| formula | space group | method | real part of the dielectric function at 633 nm | imaginary part of the dielectric function at 633 nm |
|---|---|---|---|---|
| intermetallic YAu2ZnAl2 | P-3m1 | DFT-r2SCAN | -8.0 | 16 |
| intermetallic CaNiAl | Pnma | DFT-r2SCAN | -5.0 | 16 |
| intermetallic AgAl7 | P-1 | DFT-r2SCAN | -37 | 33 |
| protactinium copper silicide (PaCu4Si3) | P4/mmm | DFT-r2SCAN | -2.4 | 24 |
| intermetallic Pd3CuAu4 | C2/m | DFT-r2SCAN | -6.8 | 16 |
| intermetallic Ba2ZnSn7 | P-4m2 | DFT-r2SCAN | -3.2 | 21 |
| YbOs2P2 | I4/mmm | DFT-r2SCAN | 4.1 | 11 |
| yttrium bismuth telluride (Y5BiTe4) | Immm | r²SCAN+rVV10 | 2.0 | 3.3 |